According to r2SCAN+D3(BJ), trigonal Hf₂TaS₄Se₂ (P-3m1, no. 164) has a density of states within about 0.4 eV of the Fermi level of 0.283 states/eV per atom.

At the r²SCAN level, the (010) facet of monoclinic V₉W (P2₁/m, no. 11) (8.4 Å film) shows a density of states within about 0.2 eV of the Fermi level of 1.365 states/eV per atom.

At the vdW-DF3-opt1 level, the (010) facet of monoclinic CaBiO₂Cl (P2₁/m, no. 11) (8.2 Å film) shows an electron affinity of 2.86 eV.

At the r²SCAN level, a C-for-O substitution (C_O) (site 1 of 2) in tetragonal ZnTa₂O₆ (P4₂/mnm, no. 136) (1 in 24) shows a net spin moment of the cell of 2 μB.

At the HSE06 level, the (0001) facet of trigonal Au₂Zn₃ (P-3m1, no. 164) (10.6 Å film) (remark: doubtful: it includes the strain energy of another functional's geometry) shows a surface energy of 1.00 J/m².

According to r²SCAN, FePt2Ga (I4/mmm) has a volume of 14.3 Å³ per atom.

According to MACE-MPA-0 (machine-learned potential), BaHfP2O8 (C2/m) has a volume of 15.5 Å³ per atom.

According to HSE06, a neutral missing Ir atom (V_Ir) (site 3 of 3) in tetragonal Ca₂Ir₄ZnGe₃ (P-4m2, no. 115) (30-atom cell) has a density of states within about 0.4 eV of the Fermi level of 0.304 states/eV per atom.

At the vdW-DF-C09 level, the (001) facet of orthorhombic Ca₃InN₃ (Cmcm, no. 63) (12.5 Å film) shows an electron affinity of 2.87 eV.

According to vdW-DF-cx, a Ni-for-Al substitution (Ni_Al) in tetragonal ZnAl₂Te₄ (P-42m, no. 111) (1 in 8) (remark: doubtful: it includes the strain energy of another functional's geometry) has a substitution energy of 2.19 eV.

At the PBEsol level, Mn substituting for Cu in Cu6SnWSe8 (F-43m) (1 in 24) shows a net spin moment of the cell of 3.92 μB and a largest spin moment on one atom of 3.493 μB.

According to PET-OMat-S (machine-learned potential), orthorhombic Nb₂WRuO₈ (Cmmm, no. 65) has a bulk modulus of 228 GPa.

According to r2SCAN+D3(BJ), a Se-for-Cl substitution (Se_Cl) in monoclinic SrH₄O₂Cl₂ (C2/c, no. 15) (1 in 8) has a net spin moment of the cell of 1 μB and a largest spin moment on one atom of 0.448 μB.

According to r²SCAN, a S-for-As substitution (S_As) (next to 1 As) in orthorhombic ordered In₀.₅Al₀.₅As (Amm2, no. 38) (1 in 18) has a density of states within about 0.4 eV of the Fermi level of 0.316 states/eV per atom.

At the PET-OMat-S (machine-learned potential) level, MnFe3Ni (R3m) shows a volume of 10.6 Å³ per atom.

In experiments on bulk SnS (herzenbergite, Pnma), the band gap is 1.1 eV (indirect). At the PBEsol level, the (001) facet of orthorhombic SnS (P2₁2₁2₁, no. 19) (13.9 Å film) shows a calculated band gap of 1.04 eV.

Measurements on NaNiAsO4 (R-3) find a = 4.955, c = 26.47 Å. At the HSE06 level, rhombohedral NaNiAsO₄ (R-3, no. 148) shows a lattice constant a of 4.961 Å and a lattice constant c of 26.45 Å.

At the PBEsol level, trigonal AcCuTeO₆ (P312, no. 149) shows a bulk modulus of 129 GPa.

At the r²SCAN level, wurtzite-stannite Cu₂ZnSnS₄ shows a lattice constant a of 7.606 Å, a lattice constant b of 6.615 Å and a lattice constant c of 6.304 Å.

At the rVV10 level, a neutral missing In atom (V_In) (site 3 of 3) in trigonal In₃Ga₅TeSe₇ (P3m1, no. 156) (48-atom cell, from the pure elements) shows a formation energy of 2.02 eV.

At the HSE06 level, a neutral missing Ca atom (V_Ca) in tetragonal CaZrIr₂ (P4/mmm, no. 123) (32-atom cell, from the pure elements) (remark: doubtful: it includes the strain energy of another functional's geometry) shows a formation energy of 3.06 eV.

According to HSE06, orthorhombic BaSn₂O₃ (Pnna, no. 52) has a calculated widest gap near the Fermi level of 1.502 eV and a calculated gap between filled and empty levels of 1.502 eV.

According to HSE06, the (101) surface of Y3CuZn2 (P4/mmm) (9.9 Å film) has a calculated band gap of 0.00 eV.

At the PBEsol level, the (001) surface of CoPt (P4/nmm) (21.7 Å film) shows a mean distance to the nearest neighbour of 2.521 Å, a distance between the film's outermost nuclei of 19.53 Å and a shortest distance between two atoms of 2.438 Å.

At the LDA level, Ge-III shows a calculated widest gap near the Fermi level of 0.335 eV and a calculated gap between filled and empty levels of 0.335 eV.

At the optPBE-vdW level, TiBr2Cl (Ama2) shows a magnetic moment of 0.04 μB per atom.

According to SCAN+rVV10, tetragonal TiAu₃Zn₂ (P4/mmm, no. 123) (remark: doubtful: it includes the strain energy of another functional's geometry) has a formation energy of -0.42 eV per atom.

According to PET-OMAD-S (machine-learned potential), a neutral Hf-on-Mo antisite (Hf_Mo) in hexagonal Hf₅MoN₆ (P-6m2, no. 187) (48-atom cell, from the pure elements) has a formation energy of -3.89 eV.

According to HSE06, the (100) facet of monoclinic RuNi₄Al₅ (C2/m, no. 12) (17.8 Å film) has a density of states within about 0.2 eV of the Fermi level of 0.278 states/eV per atom.

At the r²SCAN level, cubic MgScZnIn (F-43m, no. 216) shows a volume of 19.9 Å³ per atom.

At the PBEsol level, Co substituting for Al (4-fold site) in Mg2InAl3O8 (C2/m) (1 in 6) shows a calculated widest gap near the Fermi level of 0.906 eV and a calculated gap between filled and empty levels of 0.019 eV.

At the r²SCAN level, a Ge-for-Ga substitution (Ge_Ga) in orthorhombic AgGaSTe (I2₁2₁2₁, no. 24) (12.5% Ge) shows a lattice constant a of 5.899 Å, a lattice constant b of 6.276 Å, a lattice constant c of 11.22 Å, a mean distance from the doped site to its 4 nearest neighbours of 2.569 Å and a change in volume per atom of 0.989 %.